HgSiN2 (No. 166), P = 2.5 GPa; r2SCAN+rVV10 (remark: doubtful: it includes the strain energy of another functional's geometry); enthalpy relative to the I-42d phase: 464.0 meV per atom